Computed values

## MoSe2/WSe2/MoSe2 trilayer with AbA BaB AbA stacking, sites labeled bottom to top, uppercase for anions and lowercase for cations, strained to the same lattice parameter
r2SCAN+rVV10 results
remark: not checked against measurements
unit-cell parameter: 3.303 angstrom
isotropic in-plane strain imposed on the MoSe2 layer: 0.01 %
isotropic in-plane strain imposed on the WSe2 layer: -0.02 %
interlayer E_bind (per interface): 22.08 meV/Å²
electrostatic potential step Δφ across the slab (vacuum above minus below): 0.0 mV
2D electric polarization along the upward surface normal: 0.000 pC/m

## gaseous Mo(CO)6, name: hexacarbonylmolybdenum
B2GP-PLYP-D3(BJ)//ωB97X-D3(BJ) results
remark: this method's mean absolute error is over its lab check's limit
AIE: 8.51 eV

## CH3C_ad → CH2C_ad + H_ad on δ-Ni2Si (100) (Ni-terminated, axes b < a < c)
RPBE//rev-vdW-DF2 results
remark: not checked against measurements
reaction energy E_rxn, non-interacting separate adsorbates: 0.05 eV

## V_O near the a-HfO2/a-InGaZnO4 interface, d = 3.3 Å from interface 2 into a-HfO2, local coordination 4 × Hf, EF = EV (a-InGaZnO4), μ ref. O2 molecule
r2SCAN results
remark: one site in one model; a lower structure may be missing; not checked against measurements
E^f (q = +2): -0.31 eV

## aqueous [Ge(HPO4)(OH)3]⁻ ion, tetrahedral, singlet, ligand bound by 1 phosphoryl O, protonated at phosphoryl O; ligand, in any protonation state: phosphate
ωB97M-V/SMD//B3LYP-D4 with 12 explicit outer waters results
summed IAO partial charge of the outer waters: -0.17 e

## bare W(110) slab, inhibitor layer of pinacolborane (bound by HBpin → BC6H12O2* + ½ H2), cell footprint 1.48 nm²
rev-vdW-DF2//r2SCAN+rVV10 results
remark: r2SCAN+rVV10 missed its lab check on layers' densities and losses; this form may be reached only by further steps
coverage at saturation, defined by site exhaustion or by further molecules gaining over 1.9 eV less than the first: 2.7 molecules per nm²

## monoclinic HfO2 [P21/c], Au on Hf's site, net spin 0 μB at charge +1 and 1 μB at charge 0, in a metastable form at charge 0
r2SCAN + one-dimensional multiphonon theory with HSE06 coupling results
remark: one charge is never the lowest (negative U); the host also self-traps holes; such values missed their lab check badly, and real capture can be far faster
hole capture cross-section σp at 300 K via direct multiphonon emission, defect charge q = 0 before capture: 6e-17 cm²

## AgCa [#63]
TASK results
remark: not checked against measurements
AFS (sum of spin-up and spin-down): 22.3 Å⁻²
Fermi velocity averaged over the Fermi surface: 7.56 ×10⁵ m/s
Fermi-level DOS per atom: 0.608 states/(eV atom)

## the reaction SiH3OC(CH3)(CHC(CH3)(O))* → SiH2OC(CH3)(CHC(CH3)(O))* + H* on Si-terminated NiSi2(111)
harmonic transition-state theory on RPBE//rev-vdW-DF2 results
log10 of the reverse rate coefficient in s⁻¹ per surface site at 300 °C, for unit coverages of the reacting species: 1.5
log10 of the fraction of gas-phase collisions with the surface that lead to reaction at 300 °C: -11.5

## WBe12 [I4/mmm], r2SCAN structure
HSE06 + Boltzmann transport with a constant relaxation time results
remark: the same calculation in r2SCAN missed its lab check on Hall coefficients for a constant mean free path; a component's sign depends on the scattering that is assumed
295 K ordinary Hall coeff. (low field, B along a, − for electrons, + for holes): 3.25 ×10⁻¹⁰ m³/C
low-field ordinary Hall coefficient RH at 295 K for B ∥ c: 9.27 ×10⁻¹⁰ m³/C
ordinary Hall effect (OHE) coefficient averaged over orientations at 295 K (weak field, negative for electrons): 5.25 ×10⁻¹⁰ m³/C

## NTi2 [#136], Li substitutional on Ti (Li_Ti)
r2SCAN results
remark: not checked against measurements
defect formation energy of dissolved Li, chemical potentials fixed by bulk Li and bulk Ti: 2.03 eV

## diamond cubic Si [Fd-3m], Re on Si's site, charge 0, spin 1/2, about D2d symmetry, nucleus: Si with 4 Si at 2.35 to 2.36 Å, 4.52 Å from the atom with the most spin, mean of 4 alike
r2SCAN on HSE06 geometries results
remark: a mean over unlike nuclei or directions
N↑ − N↓ in the atom's Voronoi cell: 0.001 electrons

## wurtzite BeO [P63mc], Y on Be's site, in the growth that favours it most, with chemical potentials relative to the elements of -0.97 eV for Y and -0.14 eV for Be
r2SCAN with HSE06 band edges results
remark: an unsure finite-size correction; not checked against measurements
formation energy at the VBM for charge state -3: 33.65 eV
formation energy at the VBM for charge state -4: 43.79 eV
formation energy at the VBM for charge state -5: 53.32 eV

## bare Si0.5Ge0.5(100), with buckled dimers (p(2×2)), I atom (bonded to Si of the surface) of reacted SiH2I2 (split into H2ISi (on Ge and Si) and I (on Si)), coverage 0.82 per nm²
PBEsol ΔSCF on r2SCAN+rVV10 geometries results
remark: not checked against measurements; one random arrangement of the alloy; other products may be lower
I 3d5/2 CLS vs. Si-bonded I in gas-phase SiH2I2: -2.16 eV

## the aqueous cleavage of the Ge-F bond of Ge(OH)3-F by OH⁻, 3 further explicit waters, etchant at 1 mol/L, associative path
DLPNO-CCSD(T)/CBS//B3LYP-D4 plus ωB97M-V/SMD solvation results
remark: this method missed its lab check; the change with temperature is unreliable
log10 of the Eyring rate constant per bond (s⁻¹) at 80 °C and 1 M etchant: 7.7

## initially unpassivated copper (111) surface with hydrogen adsorbed to an areal density of 4.6 atoms/nm², reaction 1/2 H2(g) → H(surface), simulation cell with a 0.66 nm² cross-section parallel to the surface
rev-vdW-DF2//r2SCAN+rVV10 results
remark: r2SCAN+rVV10 missed its lab check
ΔEr averaged over coverage from 0 to this value: -0.21 eV
mean energy of reaction for raising the coverage from 1.5 per nm² to this value: -0.21 eV

## gaseous CoMe, name: methylcobalt
ωB97M-V without VV10//ωB97X-D3(BJ) results
magnitude of the dipole moment: 2.06 D

## Al7InN8 [#8], interstitial Zn (Zn_i), alloy with ordered site occupancies
DD-RSH-CAM results
remark: a further charge may be stable; a lower state may be missing; this method missed its lab check
max. stable charge state q: 2 e
lowest stable defect charge state: 0.00 e

## Si-O bond scission in Si(OSiH3)2(CH3)-OSiH3 (low-k OSG cluster model) by aqueous HF in the presence of H3PO4, associative route in 1 M pre-associated etchant with 3 extra explicit solvent waters
ωB97M-V/C-PCM//B3LYP-D4 results
remark: this method missed its lab check
maximum Gibbs energy rise from the reactants or any minimum to a later transition state at 25 °C: 83.4 kJ/mol
log10 of the per-bond transition state theory rate in s⁻¹ at 25 °C with 1 M preformed etchant complex: -1.8

## reaction of aqueous HF with Ge(SiH3)2F-H (a cluster model of SiGe) that breaks the Ge-H bond, 1 M etchant, 3 more waters treated explicitly, associative channel
ωB97M-V/C-PCM//B3LYP-D4 results
remark: this method missed its lab check; in ωB97M-V/SMD it lies below a neighboring minimum, so is no barrier from that side
G_rel of the Ge–F bond-forming, H-transfer transition state TS1 (25 °C, zero at separated reactants): 46.6 kJ/mol

## melt-quenched amorphous InGaZnO4 (quench rate 3 K/ps), O atom (bonded to 1 In, 1 Ga and 1 Zn; to 2 In, 1 Ga and 1 Zn without the defect; 1.60 Å from the defect) at interstitial H (charge -1; as a hydroxyl; nearest metals Ga at 2.3 Å, Zn at 2.5 Å, Zn at 2.6 Å, In at 3.0 Å and Zn at 3.1 Å)
LAK on r2SCAN geometries results
remark: such values missed their lab check; a learned potential made the glass; it may ionize in a larger cell; metals trap two of the electrons, and in HSE06 such forms are almost never as stable as charge +1; the sign means little, as η is near 1
¹⁷O C_Q: -3.56 MHz

## amorphous ZrO2 between TiN(001) electrodes with 5.2 more O per nm², N atom (bonded to 5 Ti at 2.07 to 2.25 Å; in the electrode's outer plane) in a stack
r2SCAN ΔSCF results
remark: atoms' shifts narrowly missed their lab check; one small model of the interface
Fermi-level-referenced N 1s binding energy (calibrated with one measured line): 396.39 eV
N 1s binding energy shift relative to the average peak position in the electrode interior: -0.88 eV

## alpha-Al2O3 [#167], interstitial Cl (Cl_i)
HSE06 results
remark: a lower state may be missing; the guest may have taken a host atom's site; the host's gap may be too narrow; this method missed its lab check
ε(3+/+) − Ev: 1.76 eV
Ec − ε(3+/+): 6.35 eV
ε(+/−) − Ev: 3.84 eV
Ec − ε(+/−): 4.27 eV

## O vacancy capturing one H in amorphous In-Zn-O (In:Zn = 1:5)
HSE06 results
remark: a learned potential made the glass; not checked against measurements; in r2SCAN it would probably ionise first at some sites
σ(Em,min) over sites, metal-bound H → OH, q = +1: 0.24 eV

## amorphous SiO2 with 4.1 OH per nm², bis(cyclopentadienyl)ruthenium adsorbed on a full inhibitor layer of trimethoxy(propyl)silane (bound by Si(nPr)(OMe)3 + H* → SiC5H13O2* + CH4O; 2.8 per nm²), less one molecule per cell,, 1.45 nm² cell
HSE06-D3(BJ)//r2SCAN+rVV10 results
remark: not checked against measurements; one patch of a glass that a learned potential made; the slab has a lower form
molecular adsorption energy (negative if bound): -0.75 eV

## N dangling bond (backed by two Si) with added H near the interface of SiO2 on Si3N4 (model 2), at a depth of 1.2 Å in amorphous Si3N4 from interface 2
HSE06 results
remark: one site in one model
net spin moment, q = +1: 1 Bohr magnetons
Hirshfeld spin on the main spin-bearing atom, Si, q = +1: 0.62 Bohr magnetons

## planar-constrained hexagonal h-GaN with 8.33% of the cations replaced by La, zero stress, one Ga44La4N48 special quasirandom structure (SQS)
r2SCAN+rVV10 results
average Bader charge per Ga atom: 1.67 e
average Bader charge per La atom: 1.84 e
average Bader charge per N atom: -1.69 e

## the reaction Si2H6* → SiH3SiH2* + H* on Ru(0001) precovered with 5.9 O per nm², 1.02 nm² cell
RPBE//rev-vdW-DF2 results
remark: an adsorbate has partly split; it may split as it lands
barrier height from the adsorbed reactant to the transition state: 0.05 eV

## the reaction Si3H8* → SiH3SiH2* + SiH3* on Si-terminated C54-TiSi2(111)
harmonic transition-state theory on r2SCAN+rVV10//rev-vdW-DF2 results
remark: the same calculation in rev-vdW-DF2 missed its lab check on barriers; an earlier saddle may be higher; it probably has a faster way to split
log10 of the forward rate coefficient in s⁻¹ at 200 °C: 8.7
log10 of the forward rate coefficient in s⁻¹ at 300 °C: 9.4
log10 of the forward rate coefficient in s⁻¹ at 400 °C: 9.9
log10 of the reverse rate coefficient in s⁻¹ per surface site at 300 °C, for unit coverages of the reacting species: 6.6
log10 of the fraction of gas-phase collisions with the surface that lead to reaction at 300 °C: -1.6

## AlRu [#221], relaxed [100] tensile loading at a fixed hydrostatic pressure of 8 GPa, with the pressurized crystal as the stress and strain reference
r2SCAN results
strain enthalpy at 1% tensile strain: 1.0 meV atom⁻¹
strain enthalpy at 2.5% tensile strain: 6.3 meV atom⁻¹
strain enthalpy at 5% tensile strain: 24.1 meV atom⁻¹
strain enthalpy at 7.5% tensile strain: 51.9 meV atom⁻¹
strain enthalpy at 10% tensile strain: 88.2 meV atom⁻¹
strain enthalpy at 12.5% tensile strain: 131.9 meV atom⁻¹

## gaseous RhCl(PF3), name: chloro(trifluorophosphine)rhodium
ωB97M-V without VV10//ωB97X-D3(BJ) results
remark: a ground state's spin is unsure
magnitude of the dipole moment: 3.95 D

## gas-phase dissociative ionization e⁻ + PCl2(NEtMe) → PCl2⁺ + NEtMe + 2 e⁻
ωB97M-V//ωB97X-D3(BJ) results
remark: not checked against measurements
0 K thermochemical limit for the reaction: 11.61 eV